{"compound": "NaMnFeS3", "space_group": "P21/m", "method": "r²SCAN", "electrons per atom (filled shells, Mn 3d)": 5.3, "band centre from the Fermi level (filled shells, Mn 3d) [eV]": -3.30, "electrons per atom (filled shells, Fe 3d)": 6.3, "band centre from the Fermi level (filled shells, Fe 3d) [eV]": -3.96, "electrons per atom (filled shells, S 3p)": 4.9, "band centre from the Fermi level (filled shells, S 3p) [eV]": -3.49}
{"compound": "Hf1 Ra1 S3", "space_group": "Pm-3m, No. 221", "method": "r2SCAN+rVV10", "electrons per atom (filled shells, Hf 5d)": 2.8, "electrons per atom (filled shells, S 3p)": 4.9, "band centre from the valence band top (filled shells, S 3p) [eV]": -2.32}
{"compound": "Ag6 Al1 Ga2", "space_group": "P-1, No. 2", "method": "r²SCAN", "electrons per atom (filled shells, Ag 4d)": 9.8, "band centre from the Fermi level (filled shells, Ag 4d) [eV]": -5.25, "electrons per atom (filled shells, Ga 4s)": 1.3, "band centre from the Fermi level (filled shells, Ga 4s) [eV]": -6.41, "electrons per atom (filled shells, Ga 4p)": 2.5, "band centre from the Fermi level (filled shells, Ga 4p) [eV]": -3.86}
{"compound": "Ga4 Mg2 Nb1", "space_group": "I4/mmm, No. 139", "method": "r²SCAN", "electrons per atom (filled shells, Nb 4d)": 4.8, "band centre from the Fermi level (filled shells, Nb 4d) [eV]": -2.49, "electrons per atom (filled shells, Ga 4s)": 1.2, "band centre from the Fermi level (filled shells, Ga 4s) [eV]": -6.81, "electrons per atom (filled shells, Ga 4p)": 2.4, "band centre from the Fermi level (filled shells, Ga 4p) [eV]": -3.46}
{"compound": "Br5 Na2 Pt1", "space_group": "Cmcm, No. 63", "method": "r2SCAN+rVV10", "electrons per atom (filled shells, Pt 5d)": 8.5, "band centre from the Fermi level (filled shells, Pt 5d) [eV]": -3.37, "electrons per atom (filled shells, Br 4p)": 5.4, "band centre from the Fermi level (filled shells, Br 4p) [eV]": -2.86}
{"compound": "Br15 Cs2 La1 O3 Ta6", "space_group": "P-31c, No. 163", "method": "r2SCAN+rVV10", "electrons per atom (filled shells, Ta 5d)": 3.4, "band centre from the valence band top (filled shells, Ta 5d) [eV]": -2.30, "electrons per atom (filled shells, O 2p)": 4.7, "band centre from the valence band top (filled shells, O 2p) [eV]": -4.70, "electrons per atom (filled shells, Br 4p)": 5.3, "band centre from the valence band top (filled shells, Br 4p) [eV]": -3.09}
{"compound": "Ca1 F6 Zn2", "space_group": "C2/m, No. 12", "method": "r²SCAN", "electrons per atom (filled shells, Zn 3d)": 10, "band centre from the valence band top (filled shells, Zn 3d) [eV]": -2.86, "electrons per atom (filled shells, F 2p)": 5.8, "band centre from the valence band top (filled shells, F 2p) [eV]": -2.55}
{"compound": "In1 Pd1 Y1 Zn1", "space_group": "F-43m, No. 216", "method": "r²SCAN", "electrons per atom (filled shells, In 5s)": 1.2, "band centre from the Fermi level (filled shells, In 5s) [eV]": -6.09, "electrons per atom (filled shells, In 5p)": 2.7, "band centre from the Fermi level (filled shells, In 5p) [eV]": -2.64}
{"compound": "Cu1 Ga1 Mn1 Ni1", "space_group": "F-43m, No. 216", "method": "r²SCAN", "electrons per atom (filled shells, Mn 3d)": 5.7, "band centre from the Fermi level (filled shells, Mn 3d) [eV]": -3.10, "electrons per atom (filled shells, Ni 3d)": 8.9, "band centre from the Fermi level (filled shells, Ni 3d) [eV]": -1.86, "electrons per atom (filled shells, Cu 3d)": 9.7, "band centre from the Fermi level (filled shells, Cu 3d) [eV]": -3.23}
{"compound": "Ti4Nb3Sn", "space_group": "P4/mmm", "method": "r²SCAN", "electrons per atom (filled shells, Ti 3d)": 2.9, "band centre from the Fermi level (filled shells, Ti 3d) [eV]": -1.28, "electrons per atom (filled shells, Nb 4d)": 4.5, "band centre from the Fermi level (filled shells, Nb 4d) [eV]": -1.51, "electrons per atom (filled shells, Sn 5s)": 1.3, "band centre from the Fermi level (filled shells, Sn 5s) [eV]": -8.29}
{"compound": "Ga2 Mg1 Ni3", "space_group": "P63/mmc, No. 194", "method": "r²SCAN", "electrons per atom (filled shells, Ni 3d)": 8.9, "band centre from the Fermi level (filled shells, Ni 3d) [eV]": -1.87, "electrons per atom (filled shells, Ga 4s)": 1.3, "band centre from the Fermi level (filled shells, Ga 4s) [eV]": -7.02, "electrons per atom (filled shells, Ga 4p)": 2.6, "band centre from the Fermi level (filled shells, Ga 4p) [eV]": -3.73}
{"compound": "Nb1 Si4 W1", "space_group": "C2/m, No. 12", "method": "r²SCAN", "electrons per atom (filled shells, Nb 4d)": 4.7, "band centre from the Fermi level (filled shells, Nb 4d) [eV]": -2.65, "electrons per atom (filled shells, W 5d)": 5.4, "band centre from the Fermi level (filled shells, W 5d) [eV]": -2.92, "electrons per atom (filled shells, Si 3p)": 2.7, "band centre from the Fermi level (filled shells, Si 3p) [eV]": -4.23}
{"compound": "Y4PdSn8", "space_group": "Pmm2", "method": "r²SCAN", "electrons per atom (filled shells, Y 4d)": 2.2, "band centre from the Fermi level (filled shells, Y 4d) [eV]": -2.14, "electrons per atom (filled shells, Pd 4d)": 9.3, "band centre from the Fermi level (filled shells, Pd 4d) [eV]": -3.71, "electrons per atom (filled shells, Sn 5s)": 1.4, "band centre from the Fermi level (filled shells, Sn 5s) [eV]": -7.38}
{"compound": "Am2 Cl8 Cs3", "space_group": "P-1, No. 2", "method": "r2SCAN+rVV10", "electrons per atom (filled shells, Cs 5p)": 6.0, "band centre from the Fermi level (filled shells, Cs 5p) [eV]": -8.80, "electrons per atom (filled shells, Am 6d)": 1.5, "electrons per atom (filled shells, Am 5f)": 6.6, "band centre from the Fermi level (filled shells, Am 5f) [eV]": -0.60, "electrons per atom (filled shells, Cl 3p)": 5.5}
{"compound": "Gd1 Pd1 Sb2", "space_group": "P4/nmm, No. 129", "method": "r²SCAN", "electrons per atom (filled shells, Sb 5s)": 1.6, "band centre from the Fermi level (filled shells, Sb 5s) [eV]": -9.57, "electrons per atom (filled shells, Sb 5p)": 3.4, "band centre from the Fermi level (filled shells, Sb 5p) [eV]": -3.11}
{"compound": "Cu5 Zn1 Zr6", "space_group": "Immm, No. 71", "method": "r²SCAN", "electrons per atom (filled shells, Zr 4d)": 3.3, "band centre from the Fermi level (filled shells, Zr 4d) [eV]": -2.00, "electrons per atom (filled shells, Cu 3d)": 9.6, "band centre from the Fermi level (filled shells, Cu 3d) [eV]": -3.37, "electrons per atom (filled shells, Zn 3d)": 9.9, "band centre from the Fermi level (filled shells, Zn 3d) [eV]": -7.40}
{"compound": "Co5 Ni1 Te8", "space_group": "F-43m, No. 216", "method": "r²SCAN", "electrons per atom (filled shells, Ni 3d)": 9.0, "band centre from the Fermi level (filled shells, Ni 3d) [eV]": -1.59, "electrons per atom (filled shells, Co 3d)": 8.0, "band centre from the Fermi level (filled shells, Co 3d) [eV]": -1.79, "electrons per atom (filled shells, Te 5s)": 1.8, "band centre from the Fermi level (filled shells, Te 5s) [eV]": -11.80}
{"compound": "CuFeCm2O6", "space_group": "P21/c, No. 14", "method": "r2SCAN+U", "electrons per atom (filled shells, Cu 3d)": 9.0, "band centre from the valence band top (filled shells, Cu 3d) [eV]": -4.62, "electrons per atom (filled shells, Fe 3d)": 5.7, "band centre from the valence band top (filled shells, Fe 3d) [eV]": -5.85, "electrons per atom (filled shells, Cm 6d)": 1.2, "band centre from the valence band top (filled shells, Cm 6d) [eV]": -3.43}
{"compound": "Pb1 Tl8", "space_group": "I4/mmm, No. 139", "method": "r²SCAN", "electrons per atom (filled shells, Pb 6p)": 2.1, "band centre from the Fermi level (filled shells, Pb 6p) [eV]": -2.39}
{"compound": "I1 In2 Li1 S3", "space_group": "Cm, No. 8", "method": "r2SCAN+rVV10", "electrons per atom (filled shells, In 5s)": 0.9, "band centre from the valence band top (filled shells, In 5s) [eV]": -6.32, "electrons per atom (filled shells, In 5p)": 1.5, "electrons per atom (filled shells, S 3p)": 4.8, "band centre from the valence band top (filled shells, S 3p) [eV]": -2.32, "electrons per atom (filled shells, I 5p)": 5.3}
{"compound": "Bi1 H1 Ti3", "space_group": "Pm-3m, No. 221", "method": "r²SCAN", "electrons per atom (filled shells, H 1s)": 1.2, "band centre from the Fermi level (filled shells, H 1s) [eV]": -6.78}
{"compound": "Fe1 Pt9 Sn2", "space_group": "P4/mmm, No. 123", "method": "r²SCAN", "electrons per atom (filled shells, Fe 3d)": 6.3, "band centre from the Fermi level (filled shells, Fe 3d) [eV]": -4.49, "electrons per atom (filled shells, Pt 5d)": 9.0, "band centre from the Fermi level (filled shells, Pt 5d) [eV]": -3.52, "electrons per atom (filled shells, Sn 5s)": 1.4, "band centre from the Fermi level (filled shells, Sn 5s) [eV]": -8.23}
{"compound": "Ag5 Li5 Sr2", "space_group": "Pmmm, No. 47", "method": "r²SCAN", "electrons per atom (filled shells, Ag 4d)": 9.9, "band centre from the Fermi level (filled shells, Ag 4d) [eV]": -4.91}
{"compound": "B3 H27 N5 Y1", "space_group": "P63, No. 173", "method": "r2SCAN+rVV10", "electrons per atom (filled shells, N 2p)": 4.3, "band centre from the valence band top (filled shells, N 2p) [eV]": -4.30, "electrons per atom (filled shells, H 1s)": 0.7, "band centre from the valence band top (filled shells, H 1s) [eV]": -3.46, "electrons per atom (filled shells, Y 4d)": 1.2, "band centre from the valence band top (filled shells, Y 4d) [eV]": -2.05}